DFT results

According to r²SCAN, CsGeSb in P6_3mc has a Debye characteristic temperature from elastic data of 184.5 K. At the GGA-PBEsol level, YCuGa in C2/m shows a Debye characteristic temperature from elastic data of 343.9 K. According to r²SCAN, NbSn2 in Fddd has a Debye characteristic temperature from elastic data of 293.2 K. According to GGA-PBEsol, ordered K0.25Rb0.75I in Cmmm has a Debye characteristic temperature from elastic data of 114.2 K. According to GGA-PBEsol, Y4SnWS2 in P2/m (remark: doubtful: it relaxed to a cell whose proportions differ from the given one's by over 8%) has a Debye characteristic temperature from elastic data of 267.1 K. According to GGA-PBEsol, CoNiPt2 in P-6m2 has a Debye characteristic temperature from elastic data of 343.0 K. At the r²SCAN level, HfIr2Cu in P4/mmm shows a Debye characteristic temperature from elastic data of 340.2 K. According to r²SCAN, CoCu2Sn4 in C2/m has a Debye characteristic temperature from elastic data of 302.6 K. At the GGA-PBEsol level, SrLi2Pd in Cmcm shows a Debye characteristic temperature from elastic data of 221.7 K. According to r²SCAN, CrH3 in Pm-3m has a Debye characteristic temperature from elastic data of 1010 K. According to r²SCAN, Hf3Co4Ge4 in Immm has a Debye characteristic temperature from elastic data of 411.1 K. At the r²SCAN level, TiNbSb in I4mm shows a Debye characteristic temperature from elastic data of 405.4 K.